Calculated properties

compound	space group	system	functional	remark	formation enthalpy [eV atom⁻¹]
C₁₄H₁₄N₄Se₄	P-1, #2	-	r2SCAN+rVV10	doubtful: it includes the strain energy of another functional's geometry	0.08
MoZr₃C₄	I4/mmm, #139	-	PET-OMAD-S (machine-learned potential)	-	-0.71
W₄BC	P2/c, #13	-	DFT-PBEsol	-	-0.11
ZnIn₅	Pmma, #51	-	DFT-PBEsol	-	0.05
PdCoZr₂Si₂	C2/m, #12	-	DFT-PBEsol	-	-0.92
Sc2TiN3	P-3m1	-	DFT (LDA)	doubtful: it includes the strain energy of another functional's geometry	-2.54
Al₃In₃P₄As₂	P3m1, #156	-	DFT-HSE06	-	-0.48
SnMg₂GeP₄	I-4, #82	-	AM05	-	-0.24
CrHf₄C₂N₃	I4mm, #107	-	SevenNet-l3i5 (machine-learned potential)	not the ground state	-1.20
NiFe	P42/mmc	started as Pmmm	SevenNet-l3i5 (machine-learned potential)	-	-0.09
Ga₃PdCa₂	Fmmm, #69	-	DFT-r2SCAN	-	-0.64
La3Cu2Zn4	C2/m	-	DFT-r2SCAN	-	-0.30
K2InAsI6	R3	-	PET-OMAD-S (machine-learned potential)	-	-0.88
GaAl4AsSb4	Cm	-	DFT-PBEsol	-	-0.16
GaAu₂LaO₄	C2/m, #12	-	DFT-PBEsol	-	-1.60
ZrLa₂O₂	I4/mmm, #139	-	MACE-MPA-0 (machine-learned potential)	doubtful: it relaxed to a cell whose proportions differ from the given one's by over 8%	-1.94
Bi₂Zn₃S₂Cl₈	C2/m, #12	-	rev-vdW-DF2	-	-1.01
CoNi₆Si₇	P4/mmm, #123	-	DFT-PBEsol	-	-0.40
RuSrBa₂Se₆	R-3, #148	-	DFT-PBEsol	-	-1.05
MgCu₂Au	I-4m2, #119	-	DFT-r2SCAN	-	-0.21
VMo₃Te₈	Imm2, #44	-	r2SCAN+rVV10	-	-0.30
AgRuW₂	P4/mmm, #123	-	SCAN	-	0.45
GaAl₅NP₃As₂	Pm, #6	-	PBEsol+D3(BJ)	-	-0.46
MgCaPH	P6₃mc, #186	-	MACE-MPA-0 (machine-learned potential)	-	-0.83